amorphous InGaZnO4 of low density (4.75 g/cm³), O atom (neighbours Zn at 1.90 Å (which has 4 O), Zn at 1.95 Å (4 O), In at 2.08 Å (5 O), Zn at 2.15 Å (3 O); 3.63 Å from the defect) at an O vacancy holding one H (charge +1; as H on metal; the missing O was bonded to 2 In and 1 Ga; nearest metals Ga at 1.9 Å, In at 2.4 Å, In at 2.9 Å, Zn at 3.3 Å and Zn at 4.0 Å) by HSE06 on r²SCAN geometries (remark: such values missed their lab check; a learned potential made the glass; the sign means little, as η is near 1) => ¹⁷O C_Q -2.52 MHz, EFG asymmetry parameter η 0.93
SrNi3Ge2 [P63/mmc] by RPBE => unit-cell parameter a 4.1052 Å, unit cell dimension c 14.431 Å
native oxide of molybdenum, modeled as amorphous MoO<sub>3</sub> with 4.1 OH per nm², reaction O-H* + MoCp2H2 → O-MoH2(C5H5)* + CpH (MoCp2H2 = bis(cyclopentadienyl)dihydridomolybdenum), 1.46 nm² periodic slab model by rev-vdW-DF2//r²SCAN+rVV10 (remark: not checked against measurements; one patch of a glass that a learned potential made) => net reaction energy with reactants and products at infinite separation -0.28 eV, ΔE<sub>rxn</sub> (separated reactants → separated products, surface annealed) -0.19 eV
the reaction 2 AlH3(N(CH3)3)(g) + MoI4(g) → Mo(s) + 2 AlHI2(g) + 2 N(CH3)3(g) + 2 H2(g) by optB88-vdW//rev-vdW-DF2 (remark: this method missed its lab check, putting depositions too far uphill) => ZPE-uncorrected reaction energy (electronic energies only) -1.55 eV, Gibbs reaction energy at 200 °C, all gases at 1 bar each -3.61 eV, Gibbs reaction energy at 300 °C, all gases at 1 bar each -4.00 eV, Gibbs reaction energy at 400 °C, all gases at 1 bar each -4.39 eV